Ni2Cu4Zn5Ga2 (R-3m, #166) by DFT-r2SCAN => calculated density 8.34 g/cm^3, decomposition energy (negative if stable) 34 meV atom⁻¹, E_coh 3.10 eV per atom, Fermi-level density of states 0.25 per eV per atom
Cd3Zn7Al4Se15 (Cm) by DFT-r2SCAN => cell volume per atom 24 A^3/atom
Ti5Te8 (R3, #146) by DFT-PBEsol => formation energy from the elements -0.7 eV per atom
K3LaF6 (Ia-3, #206), (100) surface by r2SCAN+rVV10 => surface formation energy 0.4 J m⁻²
ternary skutterudite Rh2Ge3Se3 (R-3, #148), (10-11) surface by r2SCAN+rVV10 (remark: may be polar) => surface formation energy 1.1 J m⁻²
GaV2O4 (I41/amd, #141) by DFT-r2SCAN => bulk modulus K 209 GPa
Ba2CaB2N4 (C2/m, #12), (112) surface by r2SCAN+rVV10 (remark: may be polar) => surface formation energy 1.1 J m⁻²
ScHf4C5 (I4/m, #87) by DFT-r2SCAN => formation energy from the elements -1.0 eV per atom
K4Ge3Si16B4 (P-43n, #218), neutral Si-site vacancy by DFT-r2SCAN => total magnetic moment change ΔM upon vacancy formation 0.00 μB
BaAuSi (P63/mmc, #194) by DFT-r2SCAN => formation energy from the elements -0.7 eV per atom
RuAsP (Pmn21, #31), elements: metals by DFT-r2SCAN => minimum anti-site pair energy 5.74 eV
Sb2TeSe2 (R3m, #160) by G0W0 from r2SCAN (with r2SCAN's spin-orbit coupling added) => theoretical direct QP gap (G₀W₀+SOC) 0.29 eV, theoretical E_g,dir − E_g (G0W0+SOC) 0.00 eV